r²SCAN run on TiTaCu2 (space group No. 187) finished: resistivity times mean free path, ρλ (along c) = 8.600 10⁻¹⁶ Ω m²
PBEsol run on hexagonal ReB2 (space group P63/mmc), at 12 GPa finished: resistivity times mean free path, ρλ (along c) = 5.969 10⁻¹⁶ Ω m²
PBEsol run on beta-MoB2 (space group R-3m) finished: resistivity times mean free path, ρλ (along c) = 6.618 10⁻¹⁶ Ω m²
LDA run on Be (space group No. 194), at 10 GPa finished: resistivity times mean free path, ρλ (along c) = 25.17 10⁻¹⁶ Ω m²